Simulation summary

the reaction Si2H6* → 2 SiH3* on Ru(0001) precovered with 11.8 Si per nm², 1.02 nm² cell; harmonic transition-state theory on rev-vdW-DF2 (remark: this method missed its lab check on clean surfaces' barriers; the layer has a lower arrangement that the search missed; a lower path, on which other bonds change too, may exist); log10 of the forward rate constant in s⁻¹ at 200 °C: 4.5; log10 of the forward rate constant in s⁻¹ at 300 °C: 5.7; log10 of the forward rate constant in s⁻¹ at 400 °C: 6.5; base-10 logarithm of the reactive sticking coefficient at 300 °C: -6.4